La2C2P4ClF (space group Pm, #6) by PET-MAD-S 1.6 (machine-learned potential) -> bulk modulus B_0 44 GPa
GeSi5C6 (space group Pmm2, #25) by PET-OMAD-S (machine-learned potential) -> bulk modulus B_0 207 GPa
HfNiRhIn (space group F-43m, #216) by DFT (PBEsol) -> bulk modulus B_0 177 GPa
Lu3Ag2Al (space group P-3m1, #164) by DFT (PBEsol) -> bulk modulus B_0 81 GPa
Ba2La2Te3S (space group Cm, #8) by DFT (PBEsol) -> bulk modulus B_0 49 GPa
Zr2Ni2Sn (space group Cmmm) by r2SCAN meta-GGA -> bulk modulus B_0 129 GPa
KGaSiS4 (space group I-4) by DFT (PBEsol) -> bulk modulus B_0 25 GPa
Ni2CuAl (space group P4/mmm, #123) by EAM (force field) (remark: doubtful: it relaxed to a cell whose proportions differ from the given one's by over 8%) -> bulk modulus B_0 65 GPa
Ba2RuAlO6 (space group Fm-3m, #225) by DFT (PBEsol) (remark: not the ground state) -> bulk modulus B_0 172 GPa
Hf2Nb5VS12 (space group P1, #1) by MACE-MPA-0 (machine-learned potential) -> bulk modulus B_0 47 GPa
RbLiZnTe2 (space group P3m1, #156) by SevenNet-l3i5 (machine-learned potential) -> bulk modulus B_0 23 GPa
Ti2W7 (space group P-3m1, #164) by MACE-MPA-0 (machine-learned potential) -> bulk modulus B_0 296 GPa